Calculated properties

crystal & case & functional & remark & free-energy change ΔG from reactants to products at 25 °C [kJ mol⁻¹] & reaction electronic energy [kJ mol⁻¹] \\
\hline
aqueous process that converts HF + In(OH)$_{2}$(OGa(OH)$_{2}$(H$_{2}$O))(H$_{2}$O) to GaF(OH)$_{2}$(H$_{2}$O) + In(OH)$_{3}$(H$_{2}$O) & pure water as a continuum only, non-dissociated solutes at 1 mol/L & ωB97M-V/SMD//B3LYP-D4 & checked against only a few measurements; the continuum hydrates HF too weakly & -8.2 & 22.5 \\